Formula & Symmetry & Case & Theory & Remark & Result \\
\hline
adsorbate-free TiN(100) & - & one impact of a neutral 25 eV Ar atom, incident along the normal, aimed at a point 0.1 Å from the highest Ti atom, on a line that passes 0.10 Å from Ti 0.2 Å below the top and 0.10 Å from N 2.2 Å below the top, slab at 0 K, depths below the host's highest atom, negative above it & r²SCAN molecular dynamics & one trajectory, not a mean & depth coordinate of the projectile at time 1.2 fs -4.07 Å; depth coordinate of the projectile at time 7.1 fs -3.42 Å; depth coordinate of the projectile at time 13 fs -2.77 Å; depth coordinate of the projectile at time 18.9 fs -2.12 Å; depth coordinate of the projectile at time 25.2 fs -1.48 Å; depth coordinate of the projectile at time 29.9 fs -1.18 Å \\
amorphous Ga-Zn oxide (Ga:Zn = 1:5) & - & O atom (bonded to 1 Ga and 2 Zn; 2.35 Å from the defect) at an O vacancy holding one H (charge -1; as H on metal; the missing O was bonded to 1 Ga and 3 Zn; nearest metals Zn at 1.6 Å, Zn at 2.2 Å, Zn at 2.2 Å, Ga at 2.3 Å and Zn at 3.3 Å) & DFT (r2SCAN) & such values missed their lab check; a learned potential made the glass; it may ionize in a larger cell; metals trap two of the electrons, and in HSE06 such forms are almost never as stable as charge +1 & electric quadrupole coupling constant C_Q of the O-17 nucleus 3.75 MHz; EFG tensor asymmetry 0.49 \\
the gas-phase protolysis WBr3F2 + HF → WBr2F3 + HBr & - & - & transition-state theory with Eckart tunneling on ωB97M-V//ωB97X-D3(BJ) & this method missed its lab check on rates; overstated, as the saddle lies below the reactants; strong spin-orbit coupling is left out & log₁₀ of the rate coefficient in cm³ molecule⁻¹ s⁻¹ at 100 °C in the high-pressure limit -11.1; log₁₀ of the rate coefficient in cm³ molecule⁻¹ s⁻¹ at 200 °C in the high-pressure limit -11.6; log₁₀ of the rate coefficient in cm³ molecule⁻¹ s⁻¹ at 300 °C in the high-pressure limit -11.8; log₁₀ of the rate coefficient in cm³ molecule⁻¹ s⁻¹ at 400 °C in the high-pressure limit -12.0 \\
amorphous Si$_{2}$N$_{2}$O slab with 1.7 NH$_{2}$/nm², 3.4 OH/nm² and 3.4 NH/nm² on its surface & - & surface N atom (bonded to 3 H and Si; donating an H bond to F, donating an H bond to N; 0.5 Å below the adsorbate-free surface's top heavy atom) beside intact adsorbed WF6, coverage 0.85 per nm² & PBEsol ΔSCF on r²SCAN+rVV10 geometries & its lab check passed, but had no case like this; one small patch, and a learned potential made the glass; the surface is metastable, as it has a lower form; a bond of the surface opens & N 1s core-level binding energy (CLBE, from the surface's pre-adsorption vacuum level, aligned to one measured peak) 405.88 eV; N 1s CLS relative to the substrate component 3.59 eV \\
scandium trialuminide & Pm$\bar{3}$m, cubic & L12 structure, in compression along [100], other stresses relaxed & DFT (r2SCAN) & - & minimum phonon frequency over q-points commensurate with a small supercell at a compressive strain of 11% (excluding acoustic modes at Γ, imaginary given as negative) 2.44 THz \\
adsorbate-free β-Ga$_{2}$O$_{3}$(010) & - & C atom (in C2H6N; bonded to 3 H and N; C-N 1.46 Å) of reacted SiH(NMe2)3 (split into C4H12N2Si (on Ga and O), H (on Ga) and C2H6N (on Ga)), coverage 0.73 per nm² & PBEsol ΔSCF on r²SCAN+rVV10 geometries & its lab check passed, but had no case like this; the surface is metastable, as it has a lower form; other products may be lower & C 1s core-level binding energy (CLBE, from the surface's pre-adsorption vacuum level, aligned to one measured peak) 290.53 eV \\
the reaction MoO2I2* → MoO2I* + I* on Si-terminated Mo5Si3(110) & - & - & optB88-vdW//rev-vdW-DF2 & this method puts whole depositions too far uphill & ΔE$_{r}$ (each adsorbed species calculated separately) -0.74 eV \\
amorphous Ga-Zn oxide (Ga:Zn = 1:2) & - & Zn atom (bonded to 3 O; 3.89 Å from the defect) at interstitial H (charge +1; as a hydroxyl; nearest metals Zn at 2.3 Å, Zn at 2.4 Å, Ga at 2.6 Å, Zn at 2.7 Å and Zn at 3.1 Å) & HSE06 on r²SCAN geometries & such values missed their lab check; a learned potential made the glass; includes a lasting rearrangement of the glass & electric quadrupole interaction constant C_Q(⁶⁷Zn) 53.7 MHz \\